{"compound": "C24H28LiN8S4Sm", "space_group": "I-4", "method": "r2SCAN+rVV10 shifted to the HSE06 gap", "static refractive index n(0)": 1.82, "electronic part of the relative permittivity (εel)": 3.31, "refractive index at a wavelength of 589 nm": 1.88, "Δn(λ → ∞)": 0.131, "birefringence at a wavelength of 589 nm": 0.144, "Abbe's number": 16}
{"compound": "Mo3S7Cl4", "space_group": "P2_1/c", "method": "r2SCAN+rVV10 shifted to the HSE06 gap", "static refractive index n(0)": 2.48, "electronic part of the relative permittivity (εel)": 6.16, "refractive index at a wavelength of 589 nm": 2.66, "Δn(λ → ∞)": 0.209, "birefringence at a wavelength of 589 nm": 0.304, "absorption threshold for vertical transitions at α = 1 μm⁻¹ [eV]": 2.96}